DFT results

When the reaction RhCl(PF3)2* + Si* → Rh(PF3)2* + SiCl* on Si-terminated MnP-type RhSi(011) (axes b < a < c) is calculated with harmonic transition-state theory on r2SCAN+rVV10//rev-vdW-DF2 (remark: the same calculation in rev-vdW-DF2 missed its lab check on barriers), the log10 of the backward rate constant in site⁻¹ s⁻¹ at 300 °C and unit coverages is 6.6.

We ran harmonic transition-state theory on optB88-vdW//rev-vdW-DF2 on the dissociation of adsorbed AlHBr2 into adsorbed AlBr2 and H on W(110) (remark: the same calculation in rev-vdW-DF2 missed its lab check on barriers; a bond is so stretched that an adsorbate may be little more than its pieces) and found that its log10 of the backward rate constant in site⁻¹ s⁻¹ at 300 °C and unit coverages is 8.6.